crystal, space group, system, theory, remark, result
MnCo4In, "P6_3mc, hexagonal", -, DFT (PBE), -, cell volume per atom 13.0 Å^3/atom
Mg2Co3O5, "Imm2, orthorhombic", -, MACE-MPA-0 (machine-learned potential), -, G_VRH 52.44 GPa; Hill-averaged Young's modulus 139.8 GPa; Voigt-Reuss-Hill Poisson ratio ν_VRH 0.333; longitudinal sound speed in the polycrystalline material 7.115 km s⁻¹; polycrystalline transverse sound velocity 3.557 km s⁻¹; Debye characteristic temperature from elastic data 515.5 K
In2SeS, -, 2D sheet, DFT (PBEsol), doubtful, E_vac − E_VBM 6.30 eV
Sc2GeSiO7, "Cm, monoclinic", ε_biax = +0.8% in the (001) plane, PET-OMat-S (machine-learned potential), -, cell volume per atom 12.4 Å^3/atom